Simulation summary

| Compound | Method | Remark | Result |
|---|---|---|---|
| H2O adsorbed on Mo(111) | rev-vdW-DF2 | - | ZPE change on adsorption 0.06 eV; net Bader charge of the adsorbate -0.05 e; ΔΦ (after minus before adsorption) at one adsorbate per 1.2 nm² -0.12 eV; highest harmonic vibrational frequency of the adsorbate 3521 cm^-1 |
| SiCl2 adsorbed on Ru(0001) | rev-vdW-DF2 | - | ZPE change on adsorption 0.04 eV; net Bader charge of the adsorbate 0.09 e; ΔΦ (after minus before adsorption) at one adsorbate per 1.02 nm² 0.12 eV; highest harmonic vibrational frequency of the adsorbate 549 cm^-1 |
| MoO2Br adsorbed on Si-terminated hexagonal MoSi2(10-11) | rev-vdW-DF2 | - | ZPE change on adsorption 0.04 eV; net Bader charge of the adsorbate -1.77 e; ΔΦ (after minus before adsorption) at one adsorbate per 1.07 nm² 0.11 eV; highest harmonic vibrational frequency of the adsorbate 622 cm^-1 |
| Al(C2H5)2F on the Al/Co-terminated (110) surface of CoAl | rev-vdW-DF2 | some starts fell apart, so it may be short-lived | ZPE change on adsorption 0.01 eV; net Bader charge of the adsorbate -0.07 e; ΔΦ (after minus before adsorption) at one adsorbate per 0.91 nm² -0.36 eV; highest harmonic vibrational frequency of the adsorbate 2981 cm^-1 |
| BH3 adsorbed on Ir(211) | rev-vdW-DF2 | some starts fell apart, so it may be short-lived | ZPE change on adsorption 0 eV; net Bader charge of the adsorbate -0.06 e; ΔΦ (after minus before adsorption) at one adsorbate per 1.09 nm² -0.18 eV; highest harmonic vibrational frequency of the adsorbate 1955 cm^-1 |